Q: What does r2SCAN+rVV10//rev-vdW-DF2 give for detachment of CH2CHCCH2 from surface-bound Ru(CH2CHCCH2), with both CH2CHCCH2 and Ru staying adsorbed, on Ru(10-15) (remark: the same calculation in rev-vdW-DF2 missed its lab check)?
A: The barrier height from the adsorbed reactant to the transition state is 0.97 eV.

Q: What does RPBE//rev-vdW-DF2 give for the dissociation of adsorbed HCOOH into adsorbed HCOO and H on Mo(111)?
A: The barrier height from the adsorbed reactant to the transition state is 0.61 eV and the Ea,app (from the gas-phase reactant) is -0.29 eV.